Calculations on P replacing O (P(O)) in cassiterite (stannic oxide) (net charge +3, off-centre P in the optimised geometry, akin to an interstitial with an adjacent vacancy) with PBEsol yield a distance r(P–O) to the 3rd nearest of the O atoms adjacent to P or to its site before relaxation of 3.74 angstrom and a P–O bond-stretching force constant (3rd closest O atom among the neighbours of P and of its original site) of -0.8 eV/Å².